compound & system & theory & remark & maximum depth d_max of Kr below the topmost host atom (negative above it) [Å] & closest-approach distance r_min of the projectile to any carbon atom [Å] & closest-approach distance r_min of the projectile to any hydrogen atom [Å] & closest-approach distance r_min of the projectile to any oxygen atom [Å] & closest-approach distance r_min of the projectile to any silicon atom [Å] \\
\hline
Si-CH3-capped amorphous SiO2 with 4.1 groups per nm² & one impact of a neutral 25 eV Kr atom, incident along the normal, on a line that passes 0.98 Å from H 1.2 Å above the top and 1.54 Å from H 1.4 Å above the top, slab at 0 K & r²SCAN molecular dynamics & one trajectory, not a mean; a learned potential made the glass & 3.86 & 2.26 & 1.90 & 2.50 & 2.03 \\